Computed values

## intermetallic Ni3AuCu2Sn2 (space group Amm2, #38), +2% uniaxial strain along [001]
r2SCAN meta-GGA results
near-Fermi-level density of states (DOS, window half-width ≈ 0.2 eV): 0.531 states/eV per atom
strain energy: 1.643 meV atom⁻¹
uniaxial stress (+ tensile, − compressive): 2.027 GPa